Simulation summary

According to DD-RSH-CAM, rhombohedral O12WY6 (space group R-3, No. 148) has a theoretical E_gap of 6.00 eV.
According to HISS+SOC, orthorhombic BeSe2Te2Zn3 (space group Pmm2, No. 25) (at 3 GPa) has a theoretical E_gap of 2.67 eV.